Hf-Rh-Al compound HfRh₂Al₅ (Cm) / PET-OMAD-S (machine-learned potential) / enthalpy of formation -0.50 eV per atom
cubic TiCaO₃ / DFT-PBEsol / enthalpy of formation -3.22 eV per atom; vs measured: TiCaO3 (Pnma): formation enthalpy -1660.6 kJ/mol (298 K)
W4Ge3Si5 (Cm) / AM05 / enthalpy of formation -0.29 eV per atom
C8O4Te2 (Pca21) / r2SCAN+D3(BJ) / enthalpy of formation 0.02 eV per atom
Co-Al compound Co₃Al₂ (P4/mmm) / MACE-MPA-0 (machine-learned potential) / enthalpy of formation -0.44 eV per atom
lanthanum cobalt lithium carbide La₂CoLiC (P4/mmm) / MACE-MPA-0 (machine-learned potential) / enthalpy of formation -0.14 eV per atom
InGaPAs (Pmn21) / MACE-MPA-0 (machine-learned potential) / enthalpy of formation -0.31 eV per atom
Li2SiSO6 (R3) / mBEEF / enthalpy of formation -2.05 eV per atom
Ta-Pd compound Ta₃Pd (Cmmm) / DFT-r2SCAN / enthalpy of formation -0.15 eV per atom
ZrGeO4 (C2/m) / DFT-r2SCAN / enthalpy of formation -2.72 eV per atom
Pb2SnS3 (Pmmn) / DFT-r2SCAN / enthalpy of formation -0.58 eV per atom
Mn-Al compound Mn₃Al (P4/mmm) / PET-OMat-S (machine-learned potential) / enthalpy of formation -0.14 eV per atom
AgGa5 (I4/mcm) / DFT-PBEsol / enthalpy of formation 0.02 eV per atom
palladium telluride PdTe (F-43m) / r2SCAN-L / enthalpy of formation -0.12 eV per atom; vs measured: PdTe (P63/mmc): formation enthalpy -39 kJ/mol (298 K)
TiNbO4 (I-4m2) / DFT-r2SCAN / enthalpy of formation -3.07 eV per atom
Cu-Sn compound CuSn₄ (P3₁21) / optB88-vdW (remark: doubtful: it includes the strain energy of another functional's geometry) / enthalpy of formation 0.11 eV per atom
Pt-Cu-Sn compound PtCuSn₆ (R-3) / DFT (LDA) (remark: doubtful: it includes the strain energy of another functional's geometry) / enthalpy of formation -0.11 eV per atom
rhombohedral double perovskite NiMnLa₂O₆ / MS-B86bl (remark: doubtful: it includes the strain energy of another functional's geometry) / enthalpy of formation -2.49 eV per atom
BaSrCrNbO6 (F-43m), spins ferromagnetic / DFT (LDA) (remark: doubtful: it includes the strain energy of another functional's geometry) / enthalpy of formation -3.08 eV per atom
SnGe₃Pb₆ (Imm2) / PET-MAD-S 1.6 (machine-learned potential) / enthalpy of formation 0.19 eV per atom
AuPO₂ (Pm) / r2SCAN+D3(BJ) / enthalpy of formation -1.24 eV per atom
Ca2Co2O5 (P4/mmm) / DFT-HSE06 (remark: not the ground state; doubtful) / enthalpy of formation -1.89 eV per atom
K-In compound KIn₆ (Pm-3m) / N12 / enthalpy of formation 0.31 eV per atom
magnesium bismuth oxide MgBi₂O₆ (Cmmm) / SCAN (remark: doubtful: it includes the strain energy of another functional's geometry) / enthalpy of formation -1.29 eV per atom
NbMoAuAl5 (Pmm2) / DFT-r2SCAN / enthalpy of formation -0.40 eV per atom
strontium lead tin sulfide Sr₄PbSnS₆ (C2/m) / DFT (LDA) / enthalpy of formation -1.73 eV per atom
Hg₂Zn₂STe₃ (P3m1) / TM / enthalpy of formation -0.22 eV per atom
Cu-In-Sn compound Cu₂InSn (Amm2) / r2SCAN+SOC (remark: doubtful: it includes the strain energy of another functional's geometry) / enthalpy of formation 0.05 eV per atom
copper sulfide Cu₂S₃ (R-3m) / DFT (LDA) (remark: doubtful: it includes the strain energy of another functional's geometry) / enthalpy of formation -0.14 eV per atom
MgCdSeTe (R3m) / PET-OMat-S+D3(BJ) (machine-learned potential) / enthalpy of formation -0.73 eV per atom
Ga2Al4P5As (Cm) / DFT-r2SCAN / enthalpy of formation -0.65 eV per atom
RbGeCl₃ (R-3) / mBEEF (remark: doubtful: it includes the strain energy of another functional's geometry) / enthalpy of formation -1.48 eV per atom